Within r²SCAN+rVV10, Ag<sub>3</sub>F<sub>6</sub>In (No. 148) is found to have a density-of-states mass of the electrons of 0.52 mₑ, a density-of-states mass of the holes of 27.43 mₑ, an electrons' least distance to the next band, among the states near their edge of 2.46 eV, an electron mass in the lightest direction of 0.42 mₑ, an electron mass in the heaviest direction of 0.59 mₑ and a distance from the electrons' edge to the other spin's of 0.00 eV.